DFT results

Q: What does HSE06-D3(BJ)//r2SCAN+rVV10 give for the etch step (*Si)2(*SiH)Si(OH) + HF(g) → (*Si)2SiF(OH) + *SiH2 (HF breaking the Si-Si dimer bond) on dimer-reconstructed Si(100)-(2×1) surface with each dimer atom capped by one H (1.18 nm² supercell) (remark: r2SCAN+rVV10 missed its lab check on barriers)?
A: The activation barrier (from the adsorbed state) is 1.71 eV, the transition-state energy (relative to the separated reactants) is 1.22 eV and the reverse barrier is 2.61 eV.

Q: What does HSE give for the Fᵢ-Al_{Si} associate in alpha-quartz SiO₂ (space group P3₂21) (charge -1, spin 1/2, about C1 symmetry, nucleus: O with 1 Si at 1.70 Å and 1 Al at 1.83 Å, with the most spin)?
A: The isotropic ¹⁷O hyperfine coupling a is -42.1 MHz, the axial ¹⁷O hyperfine coupling b (A∥ = a + 2b) is -118 MHz, the quadrupole coupling eQVzz/h of ¹⁷O is -11.1 MHz, the field-gradient asymmetry η is 0.56, the net spin on the atom (in its Voronoi cell) is 0.732 electrons and the net s spin on the atom (in its PAW sphere) is 0.011 electrons.

Task: estimate the ωB97X-D3(BJ) result for the product complex of the gas-phase silylation CoCp2 + SiH4 → Co(SiH3)Cp + CpH (multiplicity: doublet).
Answer: entropy at 298 K and 1 bar relative to the separated reactants -140.6 J/(mol K), C-Si distance (additional bond between the two reactants) 2.71 Å, C-Si Mayer bond order (additional bond between the two reactants) 0.24, total Hirshfeld charge on the first reactant's atoms 0.07 e and net spin population on the first reactant's atoms 1.05

Task: estimate the r2SCAN+rVV10 result for atomic Cl adsorbed on H-covered Ru(0001) (1 ML H in fcc sites) (surface coverage 0.99 /nm²).
Answer: net Bader charge on the adsorbate -0.45 e, work function change on adsorption -0.01 eV and magnitude of the adsorbate's Hirshfeld spin moment 0.00 μB

Task: estimate the rev-vdW-DF2 result for an ordered monolayer of the aminosilane C15H35NSi (O-H* + R-SiMe2(NMe2) → O-SiMe2R* + HNMe2, R = undecyl) on α-Al₂O₃(0001) hydroxylated to 15.3 bridge-bonded OH per nm² (surface density 2.56 molecules per nm², 2 in each cell) (remark: this kind of calculation missed its lab check; such changes were mostly too negative).
Answer: change in work function on coating (the step in the vacuum level, with no band bending) 0.26 eV

Task: estimate the HSE result for Cl on As's site in free-standing monolayer arsenene (buckled honeycomb) (remark: the same atoms are lower as another defect; such sites, shapes and spins missed their lab check).
Answer: net spin moment (charge -1) 1 μB, distance from the Cl atom to its nearest neighbour, As (charge -1) 2.22 Å and Bader charge of the Cl atom (charge -1) -0.53 e

Q: What does r2SCAN+rVV10 give for a slab model of the orthorhombic Pca21 HfO₂ (100) surface (free-standing, 6 cation layers) (polar axis along c, under +3% biaxial strain, clean surfaces) (remark: not checked against measurements)?
A: The in-plane stress along the cell's 5.17 Å edge (of the equally strained bulk crystal, positive if tensile) is 13.59 GPa, the in-plane stress perpendicular to the cell's 5.17 Å edge (of the equally strained bulk crystal, positive if tensile) is 14.01 GPa and the in-plane shear stress magnitude along the cell's 5.17 Å edge (of the equally strained bulk crystal) is 0.01 GPa.

Q: What does optB88-vdW//rev-vdW-DF2 give for the reaction step c-C5H5* → CHCHCHCHCH* over Rh(111) (remark: the same calculation in rev-vdW-DF2 missed its lab check)?
A: The activation barrier from the adsorbed reactant is 1.20 eV.

Task: estimate the DD-r2SCAN result for the N_{Ga} defect in wurtzite GaN (space group P6₃mc) (total magnetic moment 1 μB for q = +3 and 0 μB for q = +2) (remark: such values missed their lab check).
Answer: emission width at 0 K (electron capture at charge +3) 0.43 eV

Q: What does ωB97M-V//ωB97X-D3(BJ) give for the gas-phase dissociative ionization e⁻ + ZnBr → Zn⁺ + Br + 2 e⁻ (remark: not checked against measurements)?
A: The thermochemical threshold energy at 0 K is 10.98 eV.

Task: estimate the B2GP-PLYP-D3(BJ)//ωB97X-D3(BJ) result for the dissociation of an isolated TeOBr₂ molecule into TeOBr and Br⁻ upon capture of a free electron (remark: not checked against measurements).
Answer: thermochemical threshold energy at 0 K -1.12 eV

Q: What does r2SCAN with HSE06 band edges give for Pd on Si's site in beta-Si3N4 (space group P63/m) (in the growth that favours it most, with chemical potentials relative to the elements of -0.28 eV for Pd and -1.6 eV for Si) (remark: an unsure finite-size correction; not checked against measurements)?
A: The formation energy with Fermi level at valence band top (charge -3) is 16.51 eV and the formation energy with Fermi level at valence band top (charge -4) is 21.08 eV.

Task: estimate the HSE result for a vacancy of S in free-standing monolayer MoS2 (2H) under 2% biaxial compression.
Answer: most stable charge with Fermi level in mid gap 0.00 e, highest stable charge 0.00 e and lowest stable charge -1 e

Q: What does rev-vdW-DF2//r2SCAN+rVV10 give for the reaction O-H* + MoCl5 → O-MoCl4* + HCl at a full inhibitor layer of butanethiol (bound by BuSH + OH* → C4H9S* + H2O; 3.0 per nm²) on hydroxylated ZrO₂(1̄11) in the monoclinic phase, with 4.5 bridging OH/nm² (surface cell area 1.33 nm²) (remark: not checked against measurements; from a constrained structure, not a true saddle)?
A: The transition-state energy (relative to the separated reactants) is -0.34 eV, the activation barrier (from the adsorbed state) is 1.75 eV and the shift of the transition-state energy by the inhibitor (inhibited less uninhibited surface, each at its best site) is 1.36 eV.

Q: What does scalar-relativistic r2SCAN give for the Co + In system (two neutral atoms in free space) (for the lowest-energy unrestricted determinant found)?
A: The net number of unpaired spins (0.9 Å apart) is 2, the net number of unpaired spins (1 Å apart) is 2, the net number of unpaired spins (1.1 Å apart) is 2, the net number of unpaired spins (1.2 Å apart) is 0.00, the net number of unpaired spins (1.3 Å apart) is 0.00 and the net number of unpaired spins (1.5 Å apart) is 2.

Task: estimate the DD-RSH-CAM + a hydrogenic model with r2SCAN's band mass result for the Cuᵢ defect in cubic AlAs (remark: a lower state may be missing; less sure for a partly filled d or f shell; this method missed its lab check).
Answer: transition level above valence band (+1/0) 2.19 eV and transition level below conduction band (+1/0) 0.04 eV

Task: estimate the PBEsol on r2SCAN geometries result for substitutional Al on the Ru site in amorphous Ru₃₇Ta₃₇N₂₆ (unweighted average over sites) (remark: not checked against measurements; a learned potential made the glass; only 2 sites gave a value).
Answer: substitution energy (against bulk Al and bulk Ru) -0.55 eV

Q: What does HSE06 ΔSCF on r2SCAN+rVV10 geometries give for a Si atom (in Cl4Si2; bonded to 3 Cl and Si) of the adsorbed product of the step O-H* + O-Si(SiCl3)Cl2* → (O)2Si(SiCl3)Cl* + HCl (earlier: Si2Cl6 binds at O-H and loses Cl as HCl; SiCl3 = trichlorosilyl) on amorphous InGaZnO₄ with 6.9 OH groups/nm² (at a coverage of 0.86/nm²) (remark: not checked against measurements; one small patch, and a learned potential made the glass; the surface is metastable, as it has a lower form; the product may have lower forms)?
A: The core-level Si 2p3/2 binding-energy shift (relative to Si bonded to 3 Cl and Si in gaseous Si2Cl6) is -1.32 eV.

Task: estimate the HSE06-D3(BJ)//r2SCAN+rVV10 result for the reaction Ru(tmm)(CO)2* + H2 → Ru(tmm)(CO)(H2)* + CO on AlN(0001), with NH2 on three in four of the top Al atoms and NH3 on the rest, carrying the product of Ru(tmm)(CO)3 → Ru(tmm)(CO)2* + CO (surface cell area 1.00 nm²) (remark: not checked against measurements; the polar slab has an unscreened field; the precursor's own reaction is doubtful; the reference surface relaxed to a lower form).
Answer: transition-state energy (relative to the separated reactants) 1.99 eV, reaction energy (from the separated reactants to the adsorbed products) 1.14 eV, reaction energy (from the separated reactants to the separated products) 1.34 eV and desorption energy of the gaseous product 0.19 eV

Q: What does r²SCAN give for a Ga atom (bonded to 5 O at 1.88 to 2.18 Å) in amorphous indium-gallium oxide (1:5 In:Ga) (quenched, defect-free, sample ID 2) (remark: such values missed their lab check; a learned potential made the glass)?
A: The quadrupole coupling C_Q of ⁷¹Ga is -8.1 MHz and the field-gradient asymmetry η is 0.47.

Task: estimate the r²SCAN result for an extra Mg atom in amorphous GeO2 (charge +2, mean over cells) (remark: not checked against measurements; a learned potential made the glass).
Answer: barrier to migrate 10 Å from its lowest site 1.43 eV

Task: estimate the r²SCAN result for a Zn atom (bonded to 4 O; 3.71 Å from the defect) at an O vacancy holding one H (charge +1; as H on metal; the missing O was bonded to 2 Ga and 2 Zn; nearest metals Ga at 1.7 Å, Zn at 2.5 Å, Zn at 2.7 Å, Zn at 3.4 Å and Ga at 3.6 Å) in amorphous gallium-zinc oxide (1:2 Ga:Zn) (remark: not checked against measurements; a learned potential made the glass; includes a lasting rearrangement of the glass; without the cell's charged background, about 0.2 eV higher per unit of positive charge; with the core hole its sign may differ).
Answer: initial-state Zn 1s binding-energy shift (relative to its element's mean in the defect-free film) -0.38 eV and initial-state Zn 1s binding-energy shift (relative to the same atom without the defect) -0.08 eV

Task: estimate the r2SCAN+rVV10 result for the reaction Ru(tmm)(CO)3 → Ru(tmm)(CO)2* + CO (Ru(tmm)(CO)3 = tricarbonyl(trimethylenemethane)ruthenium) at a full inhibitor layer of (dimethylamino)trimethylsilane (bound by SiMe3(NMe2) + H* → SiC3H9* + C2H7N; 2.7 per nm²) on amorphous MoO₃ with an OH density of 4.1 nm⁻², as a model of native Mo oxide (surface cell area 1.46 nm²) (remark: not checked against measurements; one patch of a glass that a learned potential made).
Answer: transition-state energy (relative to the separated reactants) 1.53 eV, activation barrier (from the adsorbed state) 2.04 eV, shift of the transition-state energy by the inhibitor (inhibited less uninhibited surface, each at its best site) 0.38 eV, reaction energy (from the separated reactants to the adsorbed products) 1.29 eV and reaction energy (from the separated reactants to the separated products) 1.47 eV

Q: What does r²SCAN give for Na interstitial in hydrogenated amorphous silicon carbonitride (a-SiCN:H, 39 at.% H) (charge state q = 0, lowest-energy site per supercell, averaged over supercells) (remark: not checked against measurements; the glass is a bond-switching model; charge or spin leaves the guest in some cells; the glass settled further in some cells)?
A: The solution energy (against bulk Na) is 0.47 eV and the solution energy (against a free Na atom) is -0.60 eV.

Q: What does r²SCAN give for a freestanding 0.61 nm (111) film of cubic CoSi₂ (space group Fm3̄m) (6-atomic-layer slab, Si-terminated on both sides, unrelaxed spacing of 0.77 Å to the subsurface Co layer, ordered F adlayer of 8.2 atoms/nm² on the top surface)?
A: The height of F above the film's highest atom is 1.61 Å and the shortest distance from adsorbed F to Si is 1.61 Å.

Q: What does HSE give for a regular Si-O bond near the interface of nitrided SiO2 on Si(001) (0.9 Å into the amorphous SiO2 from interface 1, total charge 0, reaction: among the atoms of Si-O + H2, a step that breaks H-H and forms Si-H and O-H) (remark: one path at one site in one model; a more direct path may be much lower; not checked against measurements)?
A: The forward barrier is 2.84 eV and the reverse barrier is 0.55 eV.

Q: What does GGA-PBEsol give for anatase-type TiO₂ containing 2 oxygen vacancies and 4 Ti-site Al for every 8 formula units (most stable of the configurations tested, unstressed, P1 space group) (remark: not checked against measurements; the anatase cell is probably only metastable; the anatase cell is partly reconstructed)?
A: The lowest zone-center optical phonon (22-atom cell, no LO-TO splitting) is 78 cm-1 and the highest zone-center optical phonon (22-atom cell, no LO-TO splitting) is 977 cm-1.

Task: estimate the PBEsol ΔSCF on r2SCAN+rVV10 geometries result for a surface Cu atom (bonded to H and 9 Cu, and to Si of the adsorbate; 0.1 Å above the adsorbate-free surface's top heavy atom; one of 2 alike) beside intact adsorbed SiH3Me on clean (111) surface of copper (at a coverage of 1.14/nm²) (remark: its lab check passed, but had no case like this).
Answer: core-level Cu 2p3/2 binding energy (from the Fermi level, calibrated to one measured line) 933.36 eV and core-level Cu 2p3/2 binding-energy shift (relative to the substrate's own line) 0.55 eV

Task: estimate the r²SCAN result for an O atom (bonded to 4 In; 2.61 Å from the defect) at an O vacancy holding two H (charge 0; as two H on metals; the missing O was bonded to 4 In; nearest metals In at 2.1 Å, In at 2.2 Å, In at 2.3 Å, In at 2.3 Å and In at 3.4 Å) in amorphous 10:1:1 indium-gallium-zinc oxide (remark: not checked against measurements; a learned potential made the glass; with the core hole its sign may differ).
Answer: initial-state O 1s binding-energy shift (relative to its element's mean in the defect-free film) 0.12 eV and initial-state O 1s binding-energy shift (relative to the same atom without the defect) -0.16 eV

Q: What does r2SCAN molecular dynamics give for the recoil ejection of H from the surface of (110)-oriented molybdenum with 4.8 × 10¹⁴ hydrogen atoms/cm² added to its bare surface (outermost H atom with 3 H-Mo bonds to the surface, recoil along the outward surface normal, 0.84 nm² cell, 0 K) (remark: this method missed its lab check on differences between elements' cohesive energies; from the kinematics of one elastic head-on hit from behind, so not a sputtering threshold)?
A: The minimum He ion energy to give the threshold recoil is 4.92 eV, the minimum Ne ion energy to give the threshold recoil is 17.4 eV, the minimum Ar ion energy to give the threshold recoil is 32.9 eV, the minimum Kr ion energy to give the threshold recoil is 67.3 eV, the minimum Xe ion energy to give the threshold recoil is 105 eV and the minimum electron energy to give the threshold recoil is 1.45 keV.

Task: estimate the CCSD(T)//PBE0-D3(BJ) result for the gas-phase reaction MnCp(CO)2(py) → MnCp(CO)2 + pyridine (py: pyridine) (remark: a ground state's spin is unsure).
Answer: bond dissociation enthalpy at 298 K 161.3 kJ/mol

Task: estimate the ωB97X-D3(BJ) result for gaseous c-C3F6O⁻ (doublet, rearranged, anion of: hexafluoropropylene oxide).
Answer: shortest C-F distance 1.339 Å, shortest C-C distance 1.498 Å and shortest C-O distance 1.231 Å